Computed values

Formula; Symmetry; Functional; Modulus of elasticity in shear [GPa]; E-modulus [GPa]
TiSn7O16; C2; r2SCAN+rVV10; 92; 240